Simulation summary

Within r²SCAN, NaNbO3 in Pna21 is found to have a magnetization M of 0.00 μ_B/atom.
Tm3N2 in R-3m was studied in r2SCAN+D4, where its density equals 10.46 g/cm^3, its energy above the convex hull of competing phases equals 55 meV/atom and its electronic density of states at the Fermi level N(EF) equals 0.37 per eV per atom.
TaVMo2B4 in Amm2, orthorhombic was studied in r²SCAN, where its average volume per atom equals 10.2 Å³/atom.
Within a hydrogen-like model (on r2SCAN's band mass), interstitial Ge in bixbyite In2O3 in Ia-3 (remark: a hydrogen-like estimate) is found to have a donor ionization energy ΔED from the conduction band edge of 0.03 eV.